First-principles data

According to HSE06, In2AlGaSe4 (P1) (-0.8% biaxial strain in the (001) plane) has a calculated minimum direct band gap of 1.290 eV.
According to optB88-vdW, HfNbSn (I4mm) has a calculated VBM–CBM gap of 0.00 eV.
At the LDA level, TiNbMn4 (F-43m) (remark: doubtful) shows an E_form of -0.26 eV/atom.
According to r2SCAN+SOC, BaPtZn2 (R-3m) has an E_form of -0.57 eV/atom.
At the r2SCAN+rVV10 level, Sr3PbSe4 (Pmmm) (remark: doubtful: it includes the strain energy of another functional's geometry) shows an E_form of -1.96 eV/atom.
According to PBEsol+SOC, Pd6CuNiZn4 (I4/mmm) (remark: doubtful: it includes the strain energy of another functional's geometry) has an excess enthalpy over a mechanical mixture of P4/mmm Pd3CuZn2 and P4/mmm Pd3NiZn2 of -1.546 meV per atom.
At the PBEsol level, BaSrSi (F-43m) shows an E_form of -0.32 eV/atom.
According to r2SCAN, MgVGe (P4/nmm) has an E_form of -0.30 eV/atom.